Simulation summary

Q: What does r2SCAN give for a Hᵢ-Al_Hf pair in monoclinic hafnium(IV) oxide [P2₁/c] (net spin 1 μB at charge +1 and 0 μB at charge 0) (remark: the same atoms are lower as another defect; one charge would lose its carrier to a band; the host also self-traps holes; from an extrapolated curve; such barriers missed their lab check, and real ones can be far lower)?
A: The classical capture barrier from the configuration-coordinate curves (hole capture at charge 0) is 0.23 eV and the Marcus capture barrier (hole capture at charge 0) is 0.25 eV.